- CuAu-I ordered In₀.₅Ga₀.₅As (space group P-4m2), uniaxially strained by +2% along [110]: PBEsol lattice constant a 4.173 Å, lattice constant c 5.863 Å, density 5.440 g/cm³, mean distance to the nearest neighbour 2.518 Å, shortest distance from Ga to its first shell of neighbours 2.485 Å, longest distance from Ga to its first shell of neighbours 2.485 Å
- H₂O₆TeZr (space group R-3), at p = 4 GPa: HSE06@PBE theoretical smallest direct gap 5.233 eV
- BaO₆SrZr₂ (space group P4/mmm), ε_biax = +1% in the (001) plane: optB88-vdW theoretical smallest direct gap 3.481 eV
- FePSe₃ (space group R-3): PBEsol (remark: doubtful) theoretical band gap 0.00 eV; vs experimental value: FePSe3 (rhombohedral, R-3): optical gap 1.3 eV
- Ca2AlBiO6 (space group Fm-3m), on the lattice of Sr2AlBiO6: r2SCAN mean distance to the nearest neighbour 2.105 Å, mean distance from the Ca site to its 12 nearest neighbours 2.813 Å
- Al₄MgO₈Zn (space group Cm): SevenNet-l3i5 (machine-learned potential) shear modulus (Hill average) 66.33 GPa, Young's modulus (Hill average) 177.8 GPa, Poisson's ratio (Hill average) 0.340, longitudinal speed of sound in a polycrystal 8.438 km/s, transverse speed of sound in a polycrystal 4.154 km/s, elastic Debye temperature 643.5 K
- PdSn (space group Pnma), +1% biaxial strain in the (010) plane, other dimensions held: RPBE theoretical band gap 0.00 eV; vs experimental value: unstrained PdSn (B31, Pnma): band gap 0 eV (a metal, no gap)
- sudburyite (PdSb), relaxed from P63/mmc: PBEsol bulk modulus 122 GPa
- AlGaN₄Y₂ (space group P3m1): PBEsol density 4.802 g/cm³, mean distance to the nearest neighbour 2.021 Å, lattice constant a 3.447 Å, lattice constant c 22.22 Å, mean distance from the Y site to its 4 nearest neighbours 2.193 Å
- SnC (space group P3m1): rVV10 formation energy 1.19 eV/atom
- AlLuO₃ (space group Cm): PBE density 7.325 g/cm³, mean distance to the nearest neighbour 1.921 Å, lattice constant a 11.88 Å, lattice constant b 3.198 Å, lattice constant c 5.977 Å, β of the conventional cell 93.60 °; vs experimental value: AlLuO3 (perovskite, Pnma): density 8.3 g/cm³ (single crystal, Ce-activated)
- Al₃As₃GaIn₂N₃ (space group Cm): r2SCAN density 4.978 g/cm³, mean distance to the nearest neighbour 2.081 Å, lattice constant a 6.412 Å, lattice constant b 11.13 Å, lattice constant c 6.411 Å, β of the conventional cell 109.4 °